r2SCAN+SOC run on V2Nb4C3 (P-3m1) finished: volume = 13.1 Å³ per atom
hybrid DFT (HSE06) run on LaScPt2Zn (I-4m2), on the lattice of SrScPt2Zn finished: density of states within about 0.2 eV of the Fermi level = 0.572 states/eV per atom
DFT (PBEsol) run on zinc-blende aluminum phosphide (#216) finished: mean lattice thermal conductivity at 300 K = 85.23 W/(m K), mean lattice thermal conductivity at 300 K with a single isotope of each element = 85.23 W/(m K) [lab value: thermal conductivity 0.9 W/(cm K) (300 K)]
DFT (PBEsol) run on Sr7CaAs4 (#160) finished: density of states within about 0.4 eV of the Fermi level = 0.576 states/eV per atom, shear modulus (Hill average) = 8.11 GPa, Young's modulus (Hill average) = 20.85 GPa, elastic constant C11 = 42.84 GPa, elastic constant C12 = 13.78 GPa, elastic constant C13 = 5.95 GPa
PET-OMat-S (machine-learned potential) run on YTaC2 (#166) finished: formation energy = -0.56 eV per atom
HISS run on BaCuSnGe2 (I4mm) finished: density of states within about 0.4 eV of the Fermi level = 0.216 states/eV per atom, highest zone-centre vibration of the computed cell = 194.1 cm⁻¹, energy of mixing from BaCuSn3 and BaCuGe3 in the I4mm structure = 26.45 meV/atom
AM05 run on WCo2Ni (#123) finished: density of states within about 0.2 eV of the Fermi level = 0.514 states/eV per atom, mean Fermi velocity = 2.392 10⁵ m/s
DFT (r2SCAN) run on Zr4AsP (Imma) finished: density of states within about 0.4 eV of the Fermi level = 0.551 states/eV per atom, highest zone-centre vibration of the computed cell = 312.5 cm⁻¹, energy of mixing from Zr2As and Zr2P in the P4/nmm structure = 6.577 meV/atom
DD-RSH-CAM run on In4Al3P6Sb (#8), +1.5% shear, axes [001] and [010] finished: computed smallest direct gap = 1.785 eV
hybrid DFT (HSE06) run on MoRu3Al2 (#123) finished: bulk modulus = 246 GPa
DFT (PBEsol) run on AgZn2InSe4 (I-42m), -4.5% biaxial strain in the (001) plane (remark: without LO-TO splitting) finished: highest zone-center phonon frequency = 227 cm⁻¹
SCAN+rVV10 run on TiWSe2Te2 (P3m1) finished: volume = 23.8 Å³ per atom
hybrid DFT (HSE06) run on VCr3B2 (#42), uniaxial strain ∥ [001]: -0.8% finished: volume = 9.3 Å³ per atom
optB88-vdW run on InAl3BN5 (#160) (remark: doubtful: it includes the strain energy of another functional's geometry) finished: formation energy = -0.97 eV per atom
PET-OMat-S (machine-learned potential) run on MnCo (#51) finished: lowest optical phonon at the zone centre (negative if imaginary) = 161.6 cm⁻¹
DFT (PBEsol) run on Na2TlPS4 (I-42m) (remark: doubtful; without LO-TO splitting) finished: highest zone-center phonon frequency = 524 cm⁻¹